Computed values

| formula | symmetry | case | theory | specific surface energy [J/m^2] |
|---|---|---|---|---|
| cobalt nickel silicide (CoNiSi2) | P2_1, #4 | (100) surface plane, slab thickness = 4.5 Å | PET-OMAD-S (machine-learned potential) | 1.5 |